First-principles data

- orthorhombic Be3MgSe3Te (Pmn2_1, orthorhombic): derived from a search for surface states (r2SCAN) (remark: may differ on a face or cut of like energy) semi-local surface gap normalised to the bulk value, E_g,surf/E_g,bulk 99 %
- cubic As5Gd3O12 (I-43m, cubic): r2SCAN (remark: the magnetic order is undecided) highest magnetic moment on any atom 6.85 μB, μ_0M 0.27 T, magnetic energy difference ΔE = E_other − E_FM (lowest-energy other order) -1 meV per magnetic atom
- hexagonal Au2C2Ti3 (P6_3mc, hexagonal): r2SCAN D_calc 9.91 g/cm3, decomposition energy (negative if stable) -4 meV atom⁻¹, atomisation energy per atom 5.94 eV per atom, DOS at the Fermi level 0.49 per eV per atom
- Co5MnAu6O12 (C2/m): HSE06 calculated band-gap energy 1.03 eV